{"formula": "gaseous NbO(OMe)2", "case": "name: dimethoxooxoniobium", "xc": "binary-encounter-Bethe (BEB) theory on G0W0 levels//ωB97X-D3(BJ)", "remark": "not checked against measurements", "maximum total EI cross section [Å²]": 16.2, "electron energy E_max at peak ionization cross section [eV]": 82}